{"compound": "CaFe2Si2(101) surface", "space_group": "#139", "system": "slab thickness = 3.6 Å", "method": "HSE06 hybrid DFT", "remark": "doubtful: it includes the strain energy of another functional's geometry", "surface energy per unit area [J m-2]": 1.52}
{"compound": "Nb3B2", "space_group": "#127", "system": "Ga substituting for B, 1 out of 12", "method": "r2SCAN+SOC", "near-Fermi-level density of states (DOS, window half-width ≈ 0.4 eV) [states/eV per atom]": 0.314}
{"compound": "Fr2Na3Br5", "space_group": "#12", "method": "GGA-PBEsol", "enthalpy of formation [eV atom⁻¹]": -1.71}
{"compound": "WS2", "space_group": "#166", "method": "r2SCAN+D3(BJ)", "cell parameter a [Å]": 3.205, "D_calc [g/cm^3]": 7.657, "average nearest-neighbour interatomic distance [Å]": 2.416, "average distance between W and its 6 nearest neighbours [Å]": 2.416, "experimental value": "WS2 (tungstenite, P63/mmc): density 7.7325 g/cm³ (X-ray)"}
{"compound": "NbNi2Te2Se", "space_group": "#2", "system": "neutral Ni on the Se site, relative to the pure elements, supercell of 36 atoms", "method": "BEEF-vdW", "remark": "doubtful: it includes the strain energy of another functional's geometry", "E_form [eV]": 2.57}
{"compound": "TeO2", "space_group": "#15", "method": "r2SCAN+rVV10", "cell parameter a [Å]": 7.238, "unit-cell parameter b [Å]": 4.927, "c [Å]": 5.255}
{"compound": "YClBr2", "space_group": "#12", "system": "Se substituting for Br, 1 out of 16", "method": "HSE06+D3(BJ)", "remark": "doubtful: it includes the strain energy of another functional's geometry", "ΔE_sub [eV]": 2.63}
{"compound": "Ti2VSi2", "space_group": "P4/mbm", "system": "(100) surface, 12.9 Å film", "method": "GGA-PBEsol", "average nearest-neighbour interatomic distance [Å]": 2.462, "vertical distance between the film's topmost and bottommost nuclei [Å]": 11.62, "shortest interatomic distance d_min [Å]": 2.375}